[r²SCAN] RbPbAsO4 (P21/m): calculated min. direct gap = 3.91 eV, calculated band-gap energy (incl. SOC) = 3.71 eV
[r²SCAN] ZnReF6 (R-3): E above hull = 0.0 meV atom⁻¹, cohesive energy per atom = 4.21 eV per atom, ρ_calc = 5.85 g/cm^3, E_form (SOC) = -2.418 eV per atom
[r2SCAN+U+rVV10] MnInF3 (P-1): elastic tensor component C24 = -14.8 GPa, elastic tensor component C25 = 2.1 GPa, elastic tensor component C26 = 1.4 GPa, elastic tensor component C34 = -5.5 GPa, elastic tensor component C35 = -1.1 GPa, elastic tensor component C36 = -0.1 GPa
[r²SCAN] Sr3RuN3 (Cmcm): formation energy from the elements = -0.7 eV per atom
[HSE] Rb2MgNiF6 (P4/mmm): calculated min. direct gap = 6.51 eV
[r2SCAN+rVV10] CdAsBr (P21/m): mean Cd Bader volume = 22.5 Å^3, mean As Bader volume = 26.9 Å^3, mean Br Bader volume = 36.6 Å^3
[HSE] LaAsSe3 (Pnma): calculated bandgap = 0.7 eV
[r²SCAN] Au4AlGe (C2/c): unscreened free-carrier plasma energy ħω_p = 5.74 eV, minimum unscreened plasma energy over polarizations = 5.54 eV, LSPR quality factor −ε′/ε″ (λ = 633 nm) = 0.85, solar-weighted absorptance of an optically thick sample = 25 %, visible light transmittance of a 10 nm film = 20 %, width of the photon-energy range with hyperbolic dispersion = 0.00 eV